r2SCAN predicts that delta′-niobium nitride (uniaxially strained by -0.8% along [0001]) has a strain averaged over the two transverse directions of 0.158 %.

r2SCAN predicts that As1 B2 Sb1 (P-4m2) (uniaxially strained by -0.75% along [001]) has a strain averaged over the two transverse directions of 0.164 %.

r2SCAN predicts that Ag1 Lu2 Pd1 (P4/mmm) (uniaxially strained by +1% along [110]) has a strain averaged over the two transverse directions of -0.315 %.

r2SCAN+rVV10 predicts that GeSbTe3 (R3m) (-0.8% uniaxial strain along [1-100]) has a strain averaged over the two transverse directions of 0.263 %.

HSE06 gives Cu2InAlS4 (I-42m) (-1.5% uniaxial strain along [001]) a strain averaged over the two transverse directions of 0.538 %.

PBEsol predicts that Sr4Sc4In3Ga (I4mm) (+2% uniaxial strain along [110]) has a strain averaged over the two transverse directions of -0.497 %.

r2SCAN predicts that 3R-copper aluminum oxide (uniaxially strained by +1.6% along [11-20]) has a strain averaged over the two transverse directions of -0.269 %.

PBEsol predicts that NiAs-type IrSb (uniaxially strained by +3.6% along [1-100]) has a strain averaged over the two transverse directions of -1.331 %.

r2SCAN predicts that Al5 Ga1 N6 (P3m1) (uniaxially strained by -1% along [0001]) has a strain averaged over the two transverse directions of 0.158 %.

HSE06 gives Sr2Mn2OTe2F2 (I4/mmm) (-1.5% uniaxial strain along [110]) a strain averaged over the two transverse directions of 0.501 %.

r2SCAN gives Mg4SSe2Te (P-4m2) (+0.8% uniaxial strain along [110]) a strain averaged over the two transverse directions of -0.318 %.

r2SCAN gives L10 MnPd (P4/mmm) (uniaxially strained by +3% along [001]) a strain averaged over the two transverse directions of -1.283 %.

r2SCAN predicts that silicon ditelluride (SiTe2) (I-42d) (uniaxially strained by +1.6% along [001]) has a strain averaged over the two transverse directions of -0.792 %.

r2SCAN+rVV10 predicts that Bi4 S7 Sn1 (P-3m1) (uniaxially strained by -2.4% along [11-20]) has a strain averaged over the two transverse directions of 0.805 %.

HSE06 predicts that Cl6 Cs2 In1 Li1 (P-3m1) (uniaxially strained by +1.5% along [1-100]) has a strain averaged over the two transverse directions of -0.276 %.

PBEsol gives La3 Mg1 Y2 (P4/mmm) (uniaxially strained by +1.5% along [110]) a strain averaged over the two transverse directions of -0.483 %.

HSE06 gives MnZn2CoSe4 (P-42m) (+0.75% uniaxial strain along [001]) a strain averaged over the two transverse directions of -0.156 %.

r2SCAN gives Al2 As1 Ga1 P2 (I-4m2) (uniaxially strained by +3% along [110]) a strain averaged over the two transverse directions of -0.906 %.

r2SCAN gives As3 In7 P2 Sb2 (R3m) (uniaxially strained by -2.25% along [1-100]) a strain averaged over the two transverse directions of 0.660 %.

r2SCAN gives Al1 B1 Ga4 N6 (R3) (uniaxially strained by -2% along [0001]) a strain averaged over the two transverse directions of 0.412 %.

r2SCAN predicts that O5 Si1 V2 (I4_1/amd) (uniaxially strained by -1.5% along [001]) has a strain averaged over the two transverse directions of 0.383 %.

r2SCAN+D3(BJ) gives tin disulfide (SnS2) (R-3m) (uniaxially strained by +3% along [1-100]) a strain averaged over the two transverse directions of -0.784 %.

r2SCAN gives O6 Pb1 Sn2 Sr1 (R3) (uniaxially strained by -1.6% along [0001]) a strain averaged over the two transverse directions of 0.364 %.

HSE06 gives high-temperature hexagonal barium aluminate (uniaxially strained by -1.5% along [0001]) a strain averaged over the two transverse directions of 0.340 %.